| Compound | Functional | Result |
|---|---|---|
| Ru (10-10) (P63/mmc)/BaWO4 (001) (I41/a) interface, fit 2 | r²SCAN+rVV10 | minimum atom–atom distance between film and substrate 2.02 Å; interface dipole potential step ΔV 1.07 eV |
| NaYS2 (10-14) (R-3m)/Pb2OClF (010) (Cmme) interface | r²SCAN+rVV10 with HSE06 band edges | barrier height for holes going from NaYS2 to Pb2OClF 1.11 eV; barrier height for electrons going from Pb2OClF to NaYS2 0.959 eV |
| interface between V (110) and V2C (110) | r²SCAN+rVV10 | ideal work of separation 5.06 J/m2; Wad (capped at 2γ_metal) 5.06 J/m2; angle of contact 43.0 °; interfacial distance 1.64 Å |
| Li2O (111) (Fm-3m)/HfO2 (111) (Fm-3m) interface | r²SCAN+rVV10 with HSE06 band edges | barrier height for holes going from Li2O to HfO2 3.03 eV; barrier height for electrons going from HfO2 to Li2O 4.27 eV |